First-principles data

the reaction SiH2I2* → SiHI2* + H* on Co/Si-terminated CoSi(100) precovered with 8.5 Cl per nm², 1.17 nm² cell
functional: harmonic transition-state theory on optB88-vdW//rev-vdW-DF2
remark: the same calculation in rev-vdW-DF2 missed its lab check on clean surfaces' barriers; the surface itself rearranges; it may split as it lands; the layer rearranges into a higher form than its reference, and a lower one may exist
decadic logarithm of the forward rate coefficient in s⁻¹ at 200 °C: -10.5
decadic logarithm of the forward rate coefficient in s⁻¹ at 300 °C: -6.5
decadic logarithm of the forward rate coefficient in s⁻¹ at 400 °C: -3.7